DFT results

At the EAM (force field) level, PtCoFe6 in P4/mmm, tetragonal shows a VRH shear modulus G of 85.37 GPa, an aggregate Young's modulus Y (VRH) of 225.5 GPa, an elastic modulus C11 of 363.4 GPa, an elastic modulus C12 of 96.61 GPa, an elastic modulus C13 of 178.1 GPa and an elastic modulus C33 of 257.1 GPa. At the GFN1-xTB (tight binding) level, W3MoS4Se4 in P3m1 (-1% biaxial strain in the (0001) plane) shows a calculated minimum direct band gap of 1.110 eV. At the WC level, willemite-II Si3N4 shows a calculated VBM–CBM gap of 3.97 eV. Measurements on Si3N4 (amorphous) find a band gap of 5.0 eV (approximate value). According to DFT-PBEsol, MnFeCo3Ni3 in R-3m (-1.5% biaxial strain in the (0001) plane) has a net magnetic moment μ of 1.34 μB per atom. At the DFT (LDA) level, SnCdSe2 in P4mm, tetragonal shows an atomic volume of 25.0 Å³/atom. According to r2SCANh, SrLi4CTe in R3m (at 6 GPa) has a calculated minimum direct band gap of 1.329 eV. According to DFT-PBEsol, bcc Sb has a bulk modulus of 71 GPa. Experiment gives Sb (R-3m) a bulk modulus of 42 GPa (298 K). According to DFT (LDA), WTiN2 in P-6m2, hexagonal (remark: doubtful: it includes the strain energy of another functional's geometry) has a formation energy per atom of -1.66 eV per atom. According to DFT-PBE, Zn4CdSnO6 in Cm, monoclinic has a crystal density of 5.841 g cm⁻³, an average nearest-neighbor distance ⟨dNN⟩ of 2.030 Å, a unit-cell parameter a of 12.74 Å, a b of 3.351 Å, a cell length c of 8.262 Å and a β angle of the conventional unit cell of 108.4 degrees. At the rev-vdW-DF2 level, AlInPSb in P3m1, trigonal shows an atomic volume of 27.9 Å³/atom. At the DFT-PBE level, Ni6FeMn in P4/mmm, tetragonal (-1.2% biaxial strain in the (001) plane) shows a unit-cell parameter a of 4.966 Å, a cell length c of 3.608 Å, a crystal density of 8.639 g cm⁻³, an average nearest-neighbor distance ⟨dNN⟩ of 2.472 Å, a shortest Ni–neighbor distance in the first coordination shell of 2.461 Å and a distance from Ni to its farthest first-shell neighbor of 2.528 Å. According to vdW-DF2, ZnI2 in R-3m has an atomic volume of 36.1 Å³/atom. At the DFT (LDA) level, Al2Ru in I4/mmm, tetragonal shows an atomic volume of 13.4 Å³/atom. At the SevenNet-l3i5+D3(BJ) (machine-learned potential) level, HfZrO4 in Cmmm (+2.25% shear strain between [100] and [010]) shows a strain energy Es of 0.647 meV per atom and a shearing stress of 0.715 GPa. At the DFT (r2SCAN) level, Ni2KF6 in C2/c, monoclinic shows a net magnetic moment μ of 0.00 μB per atom. According to DFT-PBEsol, Zn2SiGeN4 in Pc (+2% biaxial strain in the (001) plane, other dimensions held) has an average nearest-neighbor distance ⟨dNN⟩ of 1.850 Å, a shortest Zn–neighbor distance in the first coordination shell of 2.036 Å and a distance from Zn to its farthest first-shell neighbor of 2.079 Å. According to DFT-PBEsol, ScYTi2O6 in P3m1, trigonal has a net magnetic moment μ of 0.19 μB per atom. According to DFT-PBE, CaBaF2Cl2 in R-3m, rhombohedral has a unit-cell parameter a of 4.186 Å, a cell length c of 29.54 Å, a crystal density of 3.182 g cm⁻³, an average nearest-neighbor distance ⟨dNN⟩ of 2.753 Å, a shortest Ca–neighbor distance in the first coordination shell of 2.518 Å and a distance from Ca to its farthest first-shell neighbor of 2.518 Å. According to PET-OMat-S (machine-learned potential), Al5Zn4Au in Cm, monoclinic has an atomic volume of 17.6 Å³/atom. At the DFT-PBEsol level, CuPt-ordered In0.5Ga0.5P in R3m, rhombohedral (at 1 GPa) shows an atomic volume of 22.4 Å³/atom. At the RPBE level, RuZrSr2O6 in P4/mmm, tetragonal (at 2 GPa) shows an electron spin polarization in an energy window around EF of -51.54 %. According to DFT-PBE, Cr4AlCuS8 in F-43m, cubic (-0.75% biaxial strain in the (001) plane) has a crystal density of 3.756 g cm⁻³, an average nearest-neighbor distance ⟨dNN⟩ of 2.314 Å, a shortest S–neighbor distance in the first coordination shell of 2.290 Å, a distance from S to its farthest first-shell neighbor of 2.455 Å and a strain along the (001) plane normal of 0.703 %. According to DFT-PBEsol, NaTl-type CdLi has an electronic density of states near the Fermi level (within about 0.2 eV) of 0.322 states/eV per atom and a mean Fermi speed of 10.48 10⁵ m/s. At the RPBE level, VTiGe4 in F222, orthorhombic (-2.4% biaxial strain in the (001) plane, other dimensions held) shows an electronic density of states near the Fermi level (within about 0.2 eV) of 0.369 states/eV per atom. At the CHGNet 0.3.0 (machine-learned potential) level, Ti2HfSr3O9 in P4/mmm, tetragonal shows a lowest Γ-point phonon frequency excluding acoustic modes (imaginary reported as negative) of -132.7 1/cm. At the PET-OMAD-S (machine-learned potential) level, Hf3ZrCAs3 in Amm2 shows an atomic volume of 17.6 Å³/atom. At the PBE0@PBE level, parascandolaite (MgKF3) (+3.6% biaxial strain in the (001) plane) shows a calculated VBM–CBM gap of 9.60 eV. At the PET-MAD-S 1.6 (machine-learned potential) level, InSc2N3 in P-3m1, trigonal (-2.4% biaxial strain in the (0001) plane) shows a strain energy Es of 20.43 meV per atom and a mean in-plane normal stress in the tension-positive convention of -12.17 GPa. According to SevenNet-0 (machine-learned potential), Ni3CoFe4 in I4/mmm, tetragonal (+3% uniaxial strain along [001]) has a strain energy Es of 3.113 meV per atom and a uniaxial tensile stress (negative in compression) of 3.052 GPa. According to GFN1-xTB (tight binding), Nb4S3Se4Te in P3m1, trigonal (on the lattice of Mo4S3Se4Te) (remark: doubtful: it relaxed to a cell whose proportions differ from the given one's by over 8%) has an electronic density of states near the Fermi level (within about 0.4 eV) of 1.068 states/eV per atom. At the DFT-PBEsol level, Ni2PtMn3Sb3 in P3m1, trigonal (-1% biaxial strain in the (0001) plane) shows a net magnetic moment μ of 1.33 μB per atom. According to DFT-PBE, L11 CoPt in R-3m has an electronic density of states near the Fermi level (within about 0.2 eV) of 1.086 states/eV per atom, a mean Fermi speed of 3.856 10⁵ m/s, an electron spin polarization in an energy window around EF of -65.89 %, a largest local spin magnetic moment μ_spin of 1.895 Bohr magnetons and a relative energy E_rel vs. the CsCl-type polymorph of -123.3 meV per atom. In the lab, CoPt (CuAuI type, P4/mmm) shows an ordered moment of 1.6 μB (for Co, ordered).